Simulation summary

Crystal	Symmetry	Method	Electron density of states mass [m_e]	Effective density of conduction states at 300 K [per cm³]	Distance to the next conduction band of its spin [eV]	Hole mass [m_e]	Hole density of states mass [m_e]	Effective density of valence states at 300 K [per cm³]
tetragonal manganese indium fluoride (MnIn2F4)	No. 139	r2SCAN+U	1.1	2.7e+19	0.10	5.1	9.7	7.6e+20